First-principles data

When the (010) surface of Cu2HgSiSeS3 (Cm) (ending in Cu over S) is calculated with r²SCAN, the tensile surface stress τ averaged over in-plane directions is -0.1 N/m. We ran HSE on P substituting for Si in SiSe2 (I4/mcm, tetragonal) and found that its trap level E_t − E_v (+1/0) is 1.26 eV, its trap depth E_c − E_t (+1/0) is 1.24 eV, its trap level E_t − E_v (0/-1) is 1.75 eV and its trap depth E_c − E_t (0/-1) is 0.76 eV. When interstitial Lu in CaLu2O4 (Pnma, orthorhombic) is calculated with r2SCAN with HSE06 band edges (remark: further charges may be stable), the unpaired electron count at charge +3 is 0.00 and the unpaired electron count at charge +2 is 1. When the (110) facet of CrNiB3 (Cmcm, orthorhombic) (Cr termination above Ni) is calculated with r²SCAN, the surface energy γ is 2.7 J/m2. When the (001) facet of Ba2P6O17 (P21, monoclinic) (half a layer of O termination above O, half a layer of P, O, O, half a layer of O and O, from the bulk band edges) is calculated with HSE, the ionization potential is 9.5 eV. We ran HSE on Ba on Hf's site next to Ca on Hf's site in monoclinic HfO2 (P21/c) (remark: the host may rearrange around Ba_Hf–Ca_Hf(-2)) and found that its metastable trap level E_t − E_v (-1/-2) is 1.21 eV, its metastable trap depth E_c − E_t (-1/-2) is 4.48 eV, its metastable trap level E_t − E_v (-2/-3) is 2.37 eV and its metastable trap depth E_c − E_t (-2/-3) is 3.32 eV. When the (100) facet of Ba2BiAlS5 (Pnma, orthorhombic) (S termination above Bi, from the bulk band edges) is calculated with r2SCAN+rVV10, the ionization potential is 6.2 eV. When the (013) facet of La4C2Br5 (Immm, orthorhombic) (Br (out of LaBr2) termination above La (out of La2Br), LaBr (out of LaBr2) and C and, on the other side, Br (out of LaBr2) termination above LaBr (out of La2Br), LaBr (out of LaBr2) and C) is calculated with r2SCAN+rVV10, the surface energy γ̄ (mean of top and bottom surfaces) is 0.43 J/m2 and the mean tensile surface stress τ (in-plane average) is 0.0 N/m. We ran r2SCAN+rVV10 on Cu(IO3)2·2H2O (P21/c, monoclinic) and found that its shortest H–O bond length is 0.99 Å, its shortest I–O bond length is 1.82 Å and its shortest Cu–O bond length is 1.94 Å. When Er on Mg's site in MgTi2O2(PO4)2 (P21/c) is calculated with HSE (remark: further charges may be stable; 4f levels left out), the trap level E_t − E_v (+1/0) is 4.08 eV and the trap depth E_c − E_t (+1/0) is 0.98 eV. We ran HSE on F substituting for Se in CdBeSe2 (Pna21, orthorhombic) (Wyckoff site 4a, x = 0.11, y = 0.15, z = 0.6) and found that its trap level E_t − E_v (+1/-1) is 1.92 eV and its trap depth E_c − E_t (+1/-1) is 0.89 eV. We ran r2SCAN+U on the (100) facet of SnVO(PO4) (P-1, triclinic) (O termination above Sn) and found that its magnetization integrated within the sphere around each topmost V atom is 1.50 Bohr magnetons.